First-principles data

With transition-state theory on rev-vdW-DF2//r2SCAN+rVV10, we obtain for the reaction Mo(cht)(CO)3 → Mo(cht)(CO)3* (between the inhibitors; Mo(cht)(CO)3 = tricarbonyl(cycloheptatriene)molybdenum) at a full inhibitor layer of 3-hexyne (bound by hexyne → C6H9* + ½ H2; 3.4 per nm²), less one molecule per cell, on pristine W(110) (1.48 nm² supercell, gas pressure 10 Pa) (remark: not checked against measurements; from a constrained structure, not a true saddle; the top may be a constrained point on the way into the layer; with estimated vibrations) a log10 of the net turnover frequency in s⁻¹ at 150 °C, neglecting competing reactions of -2.3, a log10 of the net turnover frequency in s⁻¹ at 250 °C, neglecting competing reactions of -2.8 and a log10 of the net turnover frequency in s⁻¹ at 350 °C, neglecting competing reactions of -3.1. With transition-state theory on ωB97M-V//r2SCAN+rVV10, we obtain for the reaction O-H* + HfCp(NMe2)3 → O-Hf(C5H5)(NMe2)2* + HNMe2 (HfCp(NMe2)3 = (cyclopentadienyl)tris(dimethylamido)hafnium) at a full inhibitor layer of pivalic acid (bound by tBuCOOH + OH* → C5H9O2* + H2O; 3.3 per nm²) on amorphous HfO2 with 6.7 OH per nm² (1.19 nm² cell, gas at 10 Pa) (remark: not checked against measurements; a surface atom is drawn up, over an unknown barrier; an unconfirmed saddle; one patch of a glass that a learned potential made; with estimated vibrations) an Arrhenius activation energy of the surface reaction starting from the adsorbed state at 250 °C of 2.77 eV, a log10 of the first-order rate constant for reaction of the adsorbed species, in s⁻¹, at 250 °C of -18.6, a log10(k_−1/s⁻¹) for the reverse step at 250 °C of 6.0 and a lg of the reactive collision probability at the surface at 250 °C of -31.4.